Simulation summary

Compound, Space group, System, Theory, Remark, Result
Mn3PtS8, R-3m, -, r²SCAN, -, direction-averaged hole mass m_h (harmonic mean) 1.491 m0; largest single-site spin moment (m_max) 3.129 μB
AuB₂CuS₄, P1, -, mBJ, -, direction-averaged hole mass m_h (harmonic mean) 1.358 m0
K2LiGaP2, Ibam, -, r²SCAN, doubtful, direction-averaged hole mass m_h (harmonic mean) 0.887 m0
Ac₂H₄S₂Sr, I4/mmm, -, r2SCAN+SOC, -, direction-averaged hole mass m_h (harmonic mean) 0.487 m0
ordered Hg₀.₂Zn₀.₁Cd₀.₇S₀.₄Se₀.₆, Cm, -, r²SCAN, -, direction-averaged hole mass m_h (harmonic mean) 0.227 m0; enthalpy of mixing ΔH_mix from the R3m end members HgZn₄S₂Se₃ and HgCd₄S₂Se₃ 2.429 meV atom⁻¹
S₄Se₂TiZr₂, Cm, -, r2SCAN+D3(BJ), -, direction-averaged hole mass m_h (harmonic mean) 0.304 m0; G_VRH 26.13 GPa; VRH-averaged elastic modulus E 63.71 GPa; VRH Poisson's ratio 0.219
Cl₂F₂La₂Se, R-3m, "sheet, number of layers: 1", r2SCAN+D3(BJ), -, direction-averaged hole mass m_h (harmonic mean) 0.648 m0
ordered Rb₀.₅K₀.₅SbS₂, C2, -, TASK, -, direction-averaged hole mass m_h (harmonic mean) 1.435 m0